According to HSE, the (010) surface of Mg2CdZnSe4 in Cm (6.3 Å film) has a calculated minimum direct energy gap of 3.239 eV.